Simulation summary

compound & system & functional & result \\
\hline
transition state of the gas-phase protolysis Mo(CH2CHCH2)Cp(CO)2 + H2O2 → Mo(OOH)Cp(CO)2 + CH3CHCH2 & on the singlet potential energy surface & ωB97X-D3(BJ) & interatomic distance R(Mo-C) of the cleaving bond 2.43 Å; Mo-C Mayer bond order (breaking bond) 0.82; interatomic distance R(H-O) of the cleaving bond 1.22 Å; H-O Mayer bond order (breaking bond) 0.41; interatomic distance R(Mo-O) of the incipient bond 2.14 Å; Mayer bond order of the developing molybdenum–oxygen bond 0.43 \\
gas-phase silyl group transfer between Mo(CH$_2$CHCH$_2$)$_4$ and Si$_2$H$_6$ producing Mo(CH$_2$CHCH$_2$)$_3$(SiH$_3$) and SiH$_3$CH$_2$CHCH$_2$ & - & ωB97X-D3(BJ) & r(Mo–C) of the reacting bond in the first reactant 2.29 Å; Mayer bond order (MBO) of the reactive Mo–C bond in the first reactant 1.93; first reactant's Hirshfeld charge on molybdenum 0.48 e; Si–Si distance of the second reactant's reacting bond 2.33 Å; Mayer bond order (MBO) of the second reactant's reacting Si–Si bond 0.95; partial atomic charge (Hirshfeld) on the reacting silicon of the second reactant 0.2 e \\
transition state of the gas-phase ligand exchange Mo(CH2CHCH2)Cp(CO)2 + Al(CH3)2Cl → MoCpCl(CO)2 + Al(CH2CHCH2)(CH3)2 & S = 0 pathway, step 1 of 2 & ωB97X-D3(BJ) & Mo–C distance (bond broken in the reaction) 2.25 Å; bond order (Mayer) of the Mo–C bond broken on going from reactants to products 1.07; Al–Cl distance (bond broken in the reaction) 2.16 Å; bond order (Mayer) of the Al–Cl bond broken on going from reactants to products 0.96; Mo-Cl internuclear distance for the bond formed in going from reactants to products 3.33 Å; MBO(Mo–Cl) for the bond formed during the reaction 0.12 \\
the product complex of the gas-phase silylation MoHCp(CO)3 + SiH4 → MoH(SiH3)(CO)3 + CpH & singlet & ωB97X-D3(BJ) & Mo–C distance (bond broken in the reaction) 2.24 Å; bond order (Mayer) of the Mo–C bond broken on going from reactants to products 2.17; H–Si distance (bond broken in the reaction) 5.26 Å; bond order (Mayer) of the H–Si bond broken on going from reactants to products 0.00; Mo-Si internuclear distance for the bond formed in going from reactants to products 2.56 Å; MBO(Mo–Si) for the bond formed during the reaction 0.77 \\